Formula  Space group  Case  Functional  Remark  E_f [eV/atom]
Zr₀.₂₅Ta₀.₇₅Ir₃  Pm3̄m  randomly substituted solid solution  r²SCAN  -  -0.77
Sc₀.₃₆₇Al₀.₆₃₃N  P6₃mc  randomly substituted solid solution  r²SCAN  -  -1.67
Pb₀.₅Fe₀.₅Pt₃  Pm3̄m  randomly substituted solid solution  r²SCAN  -  -0.19
Ni2.25Nb0.75P  I-4  random alloy  r²SCAN  The cell didn't keep the structure that is given, since its atoms moved up to 1.5 Å from their sites and it was strained by 15%, so its values are those of a distorted form  -0.46